{"compound": "Sn-substituted BAs (F-43m, B-site dopant fraction 6.25%, dopant concentration 2.3×10²¹ cm⁻³)", "system": "periodic array of neutral dopants, at the undoped r2SCAN lattice, no spin-orbit coupling", "method": "HSE06 on r2SCAN geometries", "remark": "not checked against measurements", "Fermi level above the conduction band edge (undoped host with as many electrons in rigid bands) [eV]": 0.450, "density of states at the Fermi level (undoped host with as many electrons in rigid bands) [per eV per cm³]": 9.2e+21}
{"compound": "[Zr(C₃H₇NO₂)(OH)₄(H₂O)]⁰(aq)", "system": "octahedral, singlet, ligand bound by 1 carboxyl O, protonated at amine N; ligand, in any protonation state: β-alaninate", "method": "ωB97M-V/SMD//B3LYP-D4 with 12 explicit outer waters", "total intrinsic atomic orbital charge on the outer waters [e]": -0.18}
{"compound": "clean Rh(100) surface after uptake of 13.9 N atoms/nm²", "system": "reaction NH3(g) → N(surface) + 3/2 H2(g), 1.15 nm² cell", "method": "rev-vdW-DF2//r2SCAN+rVV10", "remark": "r2SCAN+rVV10 missed its lab check; a rebuilt layer, which a real surface needn't reach; r2SCAN+rVV10's magnetism here may be an artefact", "mean reaction energy (from zero up to this coverage) [eV]": 0.99}
{"compound": "amorphous Ga-Zn oxide (Ga:Zn = 5:1)", "system": "Ga atom (bonded to 4 O at 1.78 to 1.92 Å), defect-free, quenched sample 3", "method": "LAK on r2SCAN geometries", "remark": "such values missed their lab check; a learned potential made the glass", "quadrupole coupling C_Q of ⁷¹Ga [MHz]": 26.4}
{"compound": "polar orthorhombic Hf₀.₅Zr₀.₅O₂ (space group Pca2_1) with 6.25% of the cations replaced by La and 6.25% by Ta", "system": "(001) film at -2% biaxial strain, one quasi-random Hf14Zr14La2Ta2O64 cell, lowest unconstrained path found for polarization reversal in 32 formula units", "method": "DFT-LDA", "remark": "not checked against measurements", "switching barrier [meV per formula unit]": 15.1}
{"compound": "hydroxylated anatase TiO₂(001) surface (4.7 terminal OH/nm²)", "system": "surface Ti atom (bonded to 5 O, and to O of the adsorbate; 1.6 Å below the adsorbate-free surface's top heavy atom) beside the adsorbed product of the step O-Ti(C5Me5)(OMe)2* + H2O → O-Ti(C5Me5)(OH)(OMe)* + MeOH (earlier: Ti(C5Me5)(OMe)3 binds at O-H and loses OMe as MeOH), coverage 0.78 per nm²", "method": "r2SCAN ΔSCF on r2SCAN+rVV10 geometries", "remark": "its lab check passed, but had no case like this; the real surface's full reconstruction is left out; the product may have lower forms; less sure, as electrons probably drifted into a level that the hole pulls down; less sure for a transition metal in a compound", "core-level Ti 2p3/2 binding-energy shift (relative to the substrate's own line) [eV]": 0.00, "final-state (screening) part of the Ti 2p3/2 shift (relative to the substrate's own line) [eV]": 0.02}
{"compound": "hydrogenated amorphous silicon, with 10% H (modelled as H12Si108)", "system": "reaction Si-Si + H2S → Si-SH + H-Si of one molecule with one Si-Si bond, at one 2.39 Å bond picked for a low transition state, with the attacked Si bonded to 4 Si, and the leaving Si to 4 Si at angles of 94°, 120° and 124° to the bond, at the transition state", "method": "r2SCAN+rVV10", "remark": "a learned potential made the glass; other bonds change too", "Bader charge of the attacked Si [e]": 0.52, "Bader charge of the leaving Si [e]": -0.01, "Bader charge of the molecule's S [e]": -0.34, "Bader charge of the transferred H [e]": -0.36}
{"compound": "gaseous W(CO)(NH3)", "system": "name: ammine(carbonyl)tungsten", "method": "G0W0@ωB97X-D3(BJ)//ωB97X-D3(BJ)", "remark": "not checked against measurements", "binding energy of occupied level 7 (counted from the highest, with levels of like energy grouped) [eV]": 14.7, "binding energy of occupied level 8 (counted from the highest, with levels of like energy grouped) [eV]": 15.1, "binding energy of occupied level 9 (counted from the highest, with levels of like energy grouped) [eV]": 15.3, "binding energy of occupied level 10 (counted from the highest, with levels of like energy grouped) [eV]": 15.6, "binding energy of occupied level 11 (counted from the highest, with levels of like energy grouped) [eV]": 18.0, "binding energy of occupied level 12 (counted from the highest, with levels of like energy grouped) [eV]": 18.5}
{"compound": "monoclinic HfO2", "space_group": "P21/c", "system": "Nb on Hf's site next to Sc on Hf's site, in its lowest form at each charge", "method": "HSEsol", "remark": "the supercell may bias an open shell's anisotropy; not checked against measurements", "lowest principal value of the elastic dipole (positive if it expands the crystal) (charge +1, Fermi level at the valence band top) [eV]": -7.9, "middle principal value of the elastic dipole (positive if it expands the crystal) (charge +1, Fermi level at the valence band top) [eV]": -3.5, "highest principal value of the elastic dipole (positive if it expands the crystal) (charge +1, Fermi level at the valence band top) [eV]": -2.4}
{"compound": "zincblende indium phosphide", "space_group": "No. 216", "system": "complex of beryllium substituting for indium and oxygen substituting for phosphorus, charge +2, Cs symmetry, local vibrational mode: the 2nd highest of 8 found about its light atoms", "method": "DFT (r2SCAN)", "share of the mode's kinetic energy (on the defect's Be)": 0.41, "share of the mode's kinetic energy (on a P 1.60 Å from the defect's O)": 0.31, "share of the mode's kinetic energy (on the defect's O)": 0.28, "angle of the motion from a ⟨100⟩ direction (for the defect's Be) [degrees]": 21}
{"compound": "reaction iPr-dad* → CH3CH(CH3)NCHCHNC(CH3)CH3* + H* on Ni(111)", "system": "iPr-dad: 1,4-diisopropyl-1,4-diazabutadiene", "method": "harmonic transition-state theory on RPBE//rev-vdW-DF2", "log10 of the forward rate constant in s⁻¹ (200 °C)": 4.0, "log10 of the forward rate constant in s⁻¹ (300 °C)": 5.6, "log10 of the forward rate constant in s⁻¹ (400 °C)": 6.7, "log10 of the backward rate constant in s⁻¹ (300 °C, per site at unit coverages)": 2.1, "log10 of the reaction probability per collision from the gas (300 °C)": -13.8}
{"compound": "thermal ALD of Ni2Si on Ni-terminated δ-Ni2Si(100) (axes b < a < c) from Ni(CH2CHCH2)Cp, then SiH2I2", "system": "doses: 10 Pa for 2 s then 100 Pa for 10 s, with 5 s purges", "method": "a mean-field microkinetic model on RPBE//rev-vdW-DF2 (worse than guessing on published processes)", "remark": "this model missed its lab check; growth from the precursor alone may be false; the precursor already loosens a ligand as it lands; the model has no sink for the precursor's carbon, so any that stays limits growth; some by-products' volatility is assumed; saturation is unsure, as dense layers rebuild the surface; no growth of Ni2Si, with solid C favoured; that may be false, as this functional puts deposition too far uphill; a gap in growth may be false, as a full layer can jam in the model", "net Ni growth per cycle (400 °C) [atoms/nm²]": 0.00, "net Si growth per cycle (400 °C) [atoms/nm²]": 0.0088}
{"compound": "alpha-quartz SiO2", "space_group": "P3221", "system": "As on Si's site next to Sn on Si's site, charge 0, spin 1/2, about C1 symmetry, nucleus: Si with 4 O at 1.61 to 1.62 Å, 3.15 Å from the atom with the most spin", "method": "r2SCAN on HSE06 geometries", "remark": "this charge is never the stable one; the isotropic part lacks core polarization", "isotropic ²⁹Si hyperfine coupling a [MHz]": -20.5, "axial ²⁹Si hyperfine coupling b (A∥ = a + 2b) [MHz]": -3.03}
{"compound": "zircon (ZrSiO₄)", "system": "palladium at an interstitial site, in the growth that favours it most, with chemical potentials relative to the elements of 0 eV for Pd", "method": "r2SCAN with HSE06 band edges", "remark": "a lower state may be missing; an unsure finite-size correction; not checked against measurements", "formation energy with Fermi level at valence band top (charge +4) [eV]": -2.53, "formation energy with Fermi level at valence band top (charge +3) [eV]": -1.87}
{"compound": "the sublimation 1/2 Ag2(thd)2(PEt3)2(s) → AgC17H34O2P(g)", "system": "molecular crystal, space group P-1, 2 formula units per primitive cell", "method": "r2SCAN-D4//rev-vdW-DF2", "remark": "the same calculation in rev-vdW-DF2 missed its lab check on differences between like compounds", "sublimation enthalpy at 298 K [kJ/mol]": 136.2}
{"compound": "CaNiIn₄", "space_group": "No. 63", "method": "PBEsol + Boltzmann transport", "remark": "the same calculation in r2SCAN missed its lab check", "electron mean free path at 295 K, as ρλ over the phonon-limited resistivity (along a) [nm]": 13.0, "electron mean free path at 295 K, as ρλ over the phonon-limited resistivity (along b) [nm]": 10.7, "electron mean free path at 295 K, as ρλ over the phonon-limited resistivity (along c) [nm]": 11.4, "current-weighted electron mean free path at 295 K (along a) [nm]": 13.8, "current-weighted electron mean free path at 295 K (along b) [nm]": 11.5, "current-weighted electron mean free path at 295 K (along c) [nm]": 12.4}